First-principles data

DFT-LDA predicts that magnesium nickel oxide (Mg3NiO4) (Pm-3m) (remark: not the ground state; doubtful: it includes the strain energy of another functional's geometry) has a MgO–NiO mixing energy (Fm-3m endmembers as reference) of -24.34 meV atom⁻¹.